We ran MACE-MPA-0 (machine-learned potential) on NbNi2Ag in P4/mmm and found that its volume is 15 Å³ per atom. We ran r2SCAN on La2PdZnAs2O2 in P-4m2 (+0.8% biaxial strain in the (110) plane) and found that its volume is 19 Å³ per atom.